{"formula": "BaMgS2O8", "sg": "#148", "case": "Nb at the S position (Nb_S), 1/8 substitution", "xc": "GGA-PBEsol", "substitution energy [eV]": 0.2}